Calculated properties

crystal & symmetry & system & method & remark & isotropic component of the ⁹¹Zr hyperfine tensor [MHz] \\
\hline
baddeleyite (O2Zr) & - & pair made of Mg incorporated on the Zr sublattice and Cl incorporated on the O sublattice (Mg_Zr–Cl_O), charge -2, spin 1/2, on the O site with 3 Zr at a mean 2.09 Å, about C1 symmetry, nucleus: Zr with 7 O at 2.07 to 2.27 Å, 3.18 Å from the atom with the most spin & PBEsol on HSE06 geometries & hardly checked against measurements for such a metal; much of the isotropic part may be the PAW potential's error; the isotropic part is numerically unsure by about 3 MHz; the orbital term is left out, and may be large; the isotropic part lacks core polarization & 22.6 \\
HfZrO4 & Pc & La on Zr's site next to a vacancy of O, polar orthorhombic phase, Hf and Zr in alternate (001) planes, charge 0, spin 1/2, on the O site with 1 Hf and 2 Zr at a mean 2.11 Å, about C1 symmetry, nucleus: Zr with 6 O at 2.02 to 2.24 Å, 3.58 Å from the atom with the most spin & DFT-HSE06 & the isotropic part is numerically unsure by about 3 MHz; the isotropic part lacks core polarization & -38.6 \\